{"formula": "Ga8As7P", "sg": "P3m1", "case": "-0.8% biaxial strain in the (0001) plane", "xc": "GFN1-xTB (tight binding)", "mean atomic volume [A^3/atom]": 23.6}
{"formula": "layered perovskite MoSr2O4", "sg": "I4/mmm", "lab value": "a = 3.92, c = 12.84 Å (K2MgF4 type)", "xc": "r²SCAN", "mass density [g/cm^3]": 5.652, "average nearest-neighbor distance ⟨dNN⟩ [angstrom]": 2.135, "lattice constant a [angstrom]": 3.898, "unit-cell edge length c [angstrom]": 12.96, "average nearest-neighbor distance at the 6-coordinate Mo site [angstrom]": 2.004}
{"formula": "AlBN2", "sg": "P-4m2", "case": "+2% biaxial strain in the (100) plane, other dimensions held", "xc": "PBEsol+D3", "strain energy per atom [meV per atom]": 13.77, "average of the two in-plane principal stresses (tension taken as positive) [GPa]": 13.16}
{"formula": "AlGaP2", "sg": "P3m1", "xc": "PET-OMAD-S (machine-learned potential)", "ΔHf [eV per atom]": -0.48}
{"formula": "NiMnP2S6", "sg": "C2", "xc": "vdW-DF-cx", "remark": "doubtful: the gap is so narrow that the bands may be inverted", "average electron effective mass [m₀]": 1.05}
{"formula": "MoWTa2P4", "sg": "Pm", "xc": "PBEsol", "remark": "doubtful: it includes the strain energy of another functional's geometry", "ΔHf [eV per atom]": -0.73}
{"formula": "Ni2AuSn", "sg": "Cmcm", "case": "+1.2% biaxial strain in the (001) plane", "xc": "vdW-DF-C09", "density of states N(E) averaged over approximately EF ± 0.2 eV [states/eV per atom]": 0.555}
{"formula": "Fe2MnNiB2", "sg": "Fmm2", "xc": "PET-OMat-S (machine-learned potential)", "remark": "without LO-TO splitting", "ω_max(Γ) [cm^-1]": 532}
{"formula": "WCoAl", "sg": "P3112", "xc": "LDA", "lattice constant a [angstrom]": 4.572, "unit-cell edge length c [angstrom]": 6.395, "mass density [g/cm^3]": 11.61, "average nearest-neighbor distance ⟨dNN⟩ [angstrom]": 2.558}
{"formula": "Sn4SiGe5", "sg": "Imm2", "case": "+1.5% biaxial strain in the (001) plane", "xc": "GFN1-xTB (tight binding)", "mean atomic volume [A^3/atom]": 27.5}
{"formula": "ZrVN2Cl", "sg": "F222", "xc": "SevenNet-l3i5 (machine-learned potential)", "mean atomic volume [A^3/atom]": 15.2}
{"formula": "SnGeO4", "sg": "P21/c", "case": "+0.75% biaxial strain in the (100) plane", "xc": "PET-OMat-S (machine-learned potential)", "strain energy per atom [meV per atom]": 1.146, "average of the two in-plane principal stresses (tension taken as positive) [GPa]": 2.152}
{"formula": "VScSe2Te2", "sg": "P-6m2", "case": "-1% biaxial strain in the (0001) plane", "xc": "PBE+D3(BJ)", "mean atomic volume [A^3/atom]": 22.7}
{"formula": "SbIn2Bi3", "sg": "P-6m2", "case": "+3% biaxial strain in the (10-10) plane, other dimensions held", "xc": "PBE", "average of the two in-plane principal stresses (tension taken as positive) [GPa]": 2.215}
{"formula": "Ti2CaBaO6", "sg": "Fm-3m", "case": "+3% biaxial strain in the (110) plane", "xc": "rigid-ion Morse (force field)", "strain energy per atom [meV per atom]": 22.59, "average of the two in-plane principal stresses (tension taken as positive) [GPa]": 9.469}
{"formula": "Al10Cu2Co2Ir", "sg": "P4mm", "xc": "RPBE", "mean atomic volume [A^3/atom]": 16.4}